Calculated properties

1. monoclinic MoTi₃C₃N (Cm): r²SCAN+SOC density of states within about 0.4 eV of the Fermi level 0.348 states/eV per atom
2. tetragonal Cu₃AsS₄ (I-42m), Na_As, substitution level 1/4: GGA-PBEsol density of states within about 0.4 eV of the Fermi level 0.508 states/eV per atom
3. tetragonal ZnAu₄Sr₂Ge₃ (P-4m2), neutral Vac_Ge (4-fold site), supercell size: 30 atoms: GGA-PBEsol density of states within about 0.4 eV of the Fermi level 0.433 states/eV per atom
4. tetragonal Mn₂LaBSi₂ (P4/mmm), neutral Vac_La, supercell size: 24 atoms: r²SCAN+rVV10 density of states within about 0.4 eV of the Fermi level 0.382 states/eV per atom, spin polarisation near the Fermi level -1.37 %, net spin moment of the cell 20.44 μB, largest spin moment on one atom 2.755 μB
5. tetragonal GaNi₄La₂Si₃ (P-4m2), neutral Ga_Ni (site 2 of 3), supercell size: 30 atoms: r²SCAN density of states within about 0.4 eV of the Fermi level 0.584 states/eV per atom
6. monoclinic MoTa₅ (C2/m), Sc_Ta (site 3 of 3), substitution level 1/20: HSE06 density of states within about 0.4 eV of the Fermi level 0.818 states/eV per atom
7. orthorhombic Sc₄SbTe₃ (Cmmm): HSE12 density of states within about 0.4 eV of the Fermi level 0.492 states/eV per atom
8. FePt2Ni (P4/mmm): HSE06 density of states within about 0.4 eV of the Fermi level 0.302 states/eV per atom, spin polarisation near the Fermi level -42.75 %, largest spin moment on one atom 3.750 μB
9. Hf2Rh (Fd-3m): r²SCAN density of states within about 0.4 eV of the Fermi level 0.810 states/eV per atom
10. U2RhC2 (I4/mmm), Si substituting for C, 1 in 10: HSE06 density of states within about 0.4 eV of the Fermi level 0.380 states/eV per atom, spin polarisation near the Fermi level 29.27 %, net spin moment of the cell 12.23 μB, largest spin moment on one atom 1.754 μB
11. monoclinic Ag₃Pt₂ (P2/m), neutral Vac_Pt (next to 10 Ag and 2 Pt), supercell size: 40 atoms: r²SCAN+SOC density of states within about 0.4 eV of the Fermi level 0.465 states/eV per atom
12. C11b Cr2Al (I4/mmm): MN15-L density of states within about 0.4 eV of the Fermi level 0.702 states/eV per atom
13. MgPd4Zn3 (P4/mmm), neutral Pd-on-Mg antisite, 32-atom cell: r²SCAN density of states within about 0.4 eV of the Fermi level 0.233 states/eV per atom
14. rhombohedral Sc₂Y₃ (R-3m), neutral Vac_Y (next to 3 Sc and 9 Y), supercell size: 35 atoms: r²SCAN density of states within about 0.4 eV of the Fermi level 1.655 states/eV per atom
15. cubic IrTa₃ (Pm-3n), Pt_Ir, substitution level 1/8: r²SCAN density of states within about 0.4 eV of the Fermi level 0.559 states/eV per atom
16. monoclinic Rh₅NiMg₅P (C2/m), close dopant pair: mBEEF density of states within about 0.4 eV of the Fermi level 0.302 states/eV per atom
17. HfTi2Ir2PdZnIn2 (Amm2): WC density of states within about 0.4 eV of the Fermi level 0.555 states/eV per atom
18. monoclinic HfY₅N₆ (C2/m): HSE06 density of states within about 0.4 eV of the Fermi level 0.110 states/eV per atom
19. cubic GaNiCoSc (F-43m), neutral Sc_Co, supercell size: 32 atoms: HSE06 density of states within about 0.4 eV of the Fermi level 0.281 states/eV per atom, spin polarisation near the Fermi level 44.86 %, net spin moment of the cell 8.891 μB, largest spin moment on one atom 1.606 μB
20. gamma2-Al₈Mn₅ (R3m), Mg_Al (next to 9 Al and 3 Mn), substitution level 1/16: HSE06 density of states within about 0.4 eV of the Fermi level 0.426 states/eV per atom, spin polarisation near the Fermi level -31.83 %, net spin moment of the cell 36.74 μB, largest spin moment on one atom 4.068 μB
21. trigonal Ta₃HfC₂ (P-3m1): HSE06 density of states within about 0.4 eV of the Fermi level 0.340 states/eV per atom
22. cubic MoV₃ (Fm-3m): r²SCAN density of states within about 0.4 eV of the Fermi level 1.366 states/eV per atom
23. Sc2SeS (P63/mmc), (11-20) surface, 3.7 Å film: HSE06 density of states within about 0.4 eV of the Fermi level 0.500 states/eV per atom
24. orthorhombic AlGaPdRu (Pmmm): r²SCAN density of states within about 0.4 eV of the Fermi level 0.288 states/eV per atom